First-principles data

V11MnN6H2 (#44)
functional: r²SCAN
net magnetic moment μ: 0.01 μB/atom

NaCaNi2N2 (P42/nnm)
functional: r²SCAN
remark: the magnetic order is undecided
net magnetic moment μ: 0.00 μB/atom

Au3AsSe4 (#121)
functional: r2SCAN+D4
net magnetic moment μ: 0.00 μB/atom

Sc2VTe5 (C2)
functional: r2SCAN+rVV10
net magnetic moment μ: 0.00 μB/atom